DFT results

Sr2BiF2 in I4/mmm, neutral Bi interstitial, 25-atom cell
functional: AM05
near-Fermi-level density of states (DOS, window half-width ≈ 0.4 eV): 0.173 states/eV per atom

Ti2V2GaS8 in Imm2, (110) slab, 9.7 Å thick film
functional: HSE06
remark: doubtful
calculated energy band gap: 0.82 eV

HfPtSi in Pnma, As dopant on a Si site, 1 in every 8 substituted
functional: HSE06
substitutional energy: 0.75 eV

TiCo in Pnma, (010) surface, 6.1 Å film
functional: SevenNet-l3i5 (machine-learned potential)
surface energy σ: 1.69 J/m2

TiFeP in P-62m
functional: MS-B86bl
near-Fermi-level density of states (DOS, window half-width ≈ 0.4 eV): 0.640 states/eV per atom

CuBiO3 in P2_1/c
functional: r²SCAN+D3(BJ)-ATM
remark: doubtful
m_e*: 1.35 mₑ

Sr3Zn6Al3Si2Ge in C2
functional: r²SCAN
Si–neighbour distance averaged over the 5 closest atoms: 2.577 Å
Ge–neighbour distance averaged over the 5 closest atoms: 2.625 Å

Au2CuSn3 in Cmcm, (110) slab, 8.3 Å thick film
functional: PET-OMAD-S (machine-learned potential)
surface energy σ: 0.79 J/m2

HgZnTe2 in P2, Ga substituting for Zn (site 2 of 2), 1 in 6
functional: r²SCAN+D3(BJ)-ATM
remark: doubtful
substitutional energy: 1.01 eV

TiPd2Au4 in C2/m, (100) slab, 13.5 Å thick film
functional: PBEsol
E_vac − E_F: 4.90 eV

Sr5N2SeS in Cm
functional: PBEsol
formation enthalpy: -1.24 eV atom⁻¹

CoNi2InSb in P-6m2, neutral Sb vacancy, 30-atom cell
functional: HSE06
degree of spin polarisation around E_F: -7.29 %
net μ_spin per cell: 12.35 μ_B
maximum atom-resolved spin moment: 2.192 μ_B

BaCu in R-3m, neutral Cu vacancy, 28-atom cell
functional: r²SCAN
remark: doubtful: the average over energy may be far from the value at the Fermi level itself, and can even change the other way
near-Fermi-level density of states (DOS, window half-width ≈ 0.4 eV): 0.780 states/eV per atom

CoCuAl3 in R3m, (11-20) slab, 8.2 Å thick film
functional: EAM (force field)
surface energy σ: 1.29 J/m2

Hf2AgCu in P4mm
functional: r²SCAN+SOC
near-Fermi-level density of states (DOS, window half-width ≈ 0.4 eV): 0.494 states/eV per atom

Ca2Ni3O8 in C2/m, (110) surface, 10.0 Å film
functional: HSE06
calculated energy band gap: 2.00 eV

Ga5N3As2 in C2
functional: r²SCAN
formation enthalpy: -0.36 eV atom⁻¹

WRuB4 in P-6m2, Mo dopant on a W site, 1 in every 4 substituted
functional: mBEEF
near-Fermi-level density of states (DOS, window half-width ≈ 0.4 eV): 0.297 states/eV per atom

Zr3NbC4 in Cmmm, B dopant on a C site (next to 2 Nb and 4 Zr), 12.5% B-doped
functional: PBEsol
near-Fermi-level density of states (DOS, window half-width ≈ 0.4 eV): 0.213 states/eV per atom

Ta2NbMo3 in P4/mmm, neutral antisite Mo on the Ta sublattice, simulation box of 24 atoms
functional: LDA
near-Fermi-level density of states (DOS, window half-width ≈ 0.4 eV): 0.675 states/eV per atom

Nb3Co8Al in P3m1, neutral Nb vacancy (next to 12 Co and 4 Nb), 36-atom supercell, referenced to the pure elements
functional: PBEsol
ΔE_f: 2.77 eV

elpasolite Rb2NaAlF6 in Fm-3m, vanadium dopant on an Al site, 1 in every 4 substituted
functional: r²SCAN
net μ_spin per cell: 1.999 μ_B
maximum atom-resolved spin moment: 1.874 μ_B

InGa4P2Sb3 in R3m, (11-20) surface, 4.2 Å film
functional: r²SCAN
VBM depth below vacuum: 5.31 eV

ScAsS4 in P-1
functional: r²SCAN+D3(BJ)
V/N: 22.6 Å^3/atom